Simulation summary

Al (111)/Nb$_5$Te$_4$ (110) was studied in r2SCAN+rVV10, where its work of separation equals 0.953 J/m², its shortest distance across equals 2.79 Å and its contact potential equals 0.183 eV.
Within HSE06 + spin-orbit coupling, the In$_{0.9375}$Al$_{0.0625}$As$_{0.9375}$Sb$_{0.0625}$–In$_{0.375}$Al$_{0.625}$As$_{0.75}$Sb$_{0.25}$ heterointerface on a (001) GaSb substrate is found to have an electron barrier from the first layer into the second of 0.735 eV, a hole barrier from the first layer into the second of -0.0206 eV, a calculated first layer's gap of 0.298 eV and a calculated second layer's gap of 1.01 eV.
Within r2SCAN+rVV10 with HSE06 band edges, a SbI$_3$ (10$\bar{1}$1)/IrF$_3$ (10$\bar{1}$4) stack is found to have a valence offset (film less substrate) of -0.337 eV and a conduction offset (film less substrate) of -1.38 eV.
a Cs$_2$PbCl$_6$ (111)/hexagonal BN (0001) stack was studied in r2SCAN+rVV10 with HSE06 band edges, where its valence offset (film less substrate) equals -1.12 eV and its conduction offset (film less substrate) equals -4.22 eV.
Au in contact with BP (001) was studied in r²SCAN, where its interface energy equals 0.860 J/m².
Within r2SCAN+rVV10 with HSE06 band edges, Cc Cu2SiSe3(010) on P4mm BaTiO3(110) is found to have a valence offset (film less substrate) of 2.95 eV and a conduction offset (film less substrate) of 1.08 eV.
Re(0001) on SnO2(110) (rutile structure) was studied in r2SCAN+rVV10, where its spacing equals 1.80 Å.
Within r2SCAN+rVV10, P63/mmc Dy(10-10) on Pnma GeSe(001), fit 2 is found to have a shortest distance across of 2.71 Å and an interface dipole of -0.653 eV.
the β-Ga$_2$O$_3$–β-Al$_{1.25}$In$_{0.25}$Ga$_{0.5}$O$_3$ heterointerface on a (001) β-AlGaO$_3$ substrate was studied in a dielectric-dependent hybrid + spin-orbit coupling (remark: this method failed a lab check: barrier for holes), where its hole barrier from the first layer into the second equals 0.142 eV.
I-42m Zr3GeO8(001) on Pca21 HfO2(100) was studied in r2SCAN+rVV10, where its work of separation equals 3.42 J/m², its shortest distance across equals 2.14 Å and its interface dipole equals -0.196 eV.
Cu(001) on AlF3(11−20) (rhombohedral trifluoride structure) was studied in r2SCAN+rVV10 with HSE06 band edges, where its electron barrier equals 1.57 eV.
Within r2SCAN+rVV10 with HSE06 band edges, I4/mmm Ca4As2O(101) on P-421m BaTe3(100) is found to have a valence offset (film less substrate) of 0.679 eV and a conduction offset (film less substrate) of 1.16 eV.
Si (111)/InVO$_4$ (010) was studied in r2SCAN+rVV10, where its work of separation equals 2.46 J/m², its shortest distance across equals 1.69 Å and its interface dipole equals -2.35 eV.
Within r2SCAN+rVV10, Pm-3m YZn(111) on Pnma SrCaSn(001) (remark: this method failed a lab check: work of separation) is found to have a work of separation of 1.62 J/m².
Within r2SCAN+rVV10 with HSE06 band edges, Fm-3m Ag(100) on Fm-3m LiBr(100) (remark: this method failed a lab check: a barrier's change between two metals on one substrate) is found to have an electron barrier of 2.78 eV and a hole barrier of 3.35 eV.
Within HSE06 + spin-orbit coupling, the Ge–Al$_{0.0625}$Ga$_{0.9375}$As$_{0.6875}$P$_{0.125}$Sb$_{0.1875}$ heterointerface on a (110) GaAs substrate (remark: this method failed a lab check: barrier for electrons) is found to have an electron barrier from the first layer into the second of 0.151 eV.
Within r2SCAN+rVV10 with HSE06 band edges, a NdOCl (001)/InP (110) stack (remark: 4f levels left out) is found to have a valence offset (film less substrate) of -2.42 eV and a conduction offset (film less substrate) of 2.13 eV.
perovskite SrHfS3 in Pnma was studied in r²SCAN, where its net magnetic moment equals 0.00 μB per atom.
a film of W$_5$Si$_3$ (110) on TiO$_2$ (100) [P4$_2$/mnm] was studied in r2SCAN+rVV10 with HSE06 band edges (remark: this method failed a lab check: a barrier's change between two metals on one substrate), where its electron barrier equals 0.452 eV and its hole barrier equals 2.92 eV.
Within r2SCAN+rVV10, BaO$_2$H$_2$ (10$\bar{1}$)/tetragonal BaTiO$_3$ (210) is found to have a work of separation of 1.38 J/m², a shortest distance across of 1.95 Å and an interface dipole of -1.27 eV.
Within r2SCAN+rVV10, Ag (100)/Li$_3$NbO$_4$ (100) (remark: this method failed a lab check: work of separation) is found to have a work of separation of 0.737 J/m².
K (110)/Ru (10$\bar{1}$0) was studied in r2SCAN+rVV10, where its work of separation equals 1.36 J/m², its shortest distance across equals 3.28 Å and its contact potential equals -2.48 eV.
hexagonal MoS$_2$ (0001)/Ba$_3$As$_2$O$_8$ (0001) was studied in r2SCAN+rVV10, where its work of separation equals 0.322 J/m², its shortest distance across equals 3.54 Å and its interface dipole equals 0.475 eV.
Within r²SCAN, the α-Ga$_4$GeO$_8$(2 0 $\bar{1}$) surface is found to have an ionization potential of 8.18 eV.
FeAl$_6$ (111)/Na$_3$OCl (100), fit 2 was studied in r2SCAN+rVV10, where its shortest distance across equals 1.81 Å and its interface dipole equals 2.68 eV.
Within r2SCAN+rVV10, CoAl (100)/CoSi (100) is found to have a work of separation of 4.91 J/m², a shortest distance across of 2.14 Å and a contact potential of -0.171 eV.
PtSn (10$\bar{1}$1)/BaAl$_2$Te$_4$ (100) was studied in r2SCAN+rVV10, where its shortest distance across equals 2.50 Å and its interface dipole equals 0.563 eV.
a trigonal SiO$_2$ (01$\bar{1}$1)/BaF$_2$ (110) stack was studied in r2SCAN+rVV10 with HSE06 band edges, where its valence offset (film less substrate) equals 0.848 eV and its conduction offset (film less substrate) equals -0.123 eV.
monolayer PtSeTe stacked on monolayer WSeTe was studied in r2SCAN+rVV10, where its binding energy equals 15.8 meV/Å², its spacing equals 3.91 Å and its interface dipole equals 0.125 eV.
Within r²SCAN, a Nb$_3$Ag gate on a-HfSiO$_4$ (remark: a learned potential made the glass) is found to have a work function of the parted electrode of 3.86 eV and a unrelaxed work of separation of 1.01 J/m².
Within r2SCAN+rVV10, t-ZrO$_2$ (100)/ScNiSb (110) is found to have a work of separation of 1.53 J/m², a shortest distance across of 2.03 Å and an interface dipole of -1.86 eV.
Ta (100)/Lu$_2$Si$_2$O$_7$ (110) was studied in r2SCAN+rVV10 (remark: this method failed a lab check: work of separation), where its work of separation equals 1.83 J/m².